Computed values

GGA-PBEsol gives SnSi3C4 (P-43m, #215) a hole eff. mass (directional harmonic avg.) of 0.602 mₑ, an isotropic shear modulus μ (Hill approximation) of 147.7 GPa, an E_Hill of 354.2 GPa, an ω_max(Γ) of the simulation cell of 781.9 cm^-1, an excess enthalpy over a mechanical mixture of F-43m SiC and F-43m SnC of 87.70 meV per atom and a Poisson's ratio (Hill) of 0.199.